[rev-vdW-DF2] elementary step Si2H6* → SiH3SiH2* + H* on the Ir(111) surface precovered by 2.5 Me-amd nm⁻², 1.61 nm² cell, Me-amd: N,N'-dimethylacetamidinate (remark: the saddle is mainly another motion than the bond's breaking; further bonds break past the saddle): Si-H distance in the transition state (breaking bond) = 1.55 Å, magnitude of the transition state's imaginary frequency (rigid slab) = 53 cm-1, net Bader charge on the adsorbate in the transition state = -0.01 e, zero-point correction to the forward barrier = -0.03 eV